DFT results

Sc8N7 [#225] | r²SCAN | cell volume per atom: 12.2 Å^3/atom
LiSrO (110) surface [#129] | GGA-PBEsol | E_surf: 0.50 J m⁻²
Mg3Cd5SbN [#99] | r2SCAN, from the Fermi surface | mean free-carrier plasma frequency ω_pl: 4.31 eV
TlBaCu4Se4 [#65] | r²SCAN | computed band-gap energy: 0.00 eV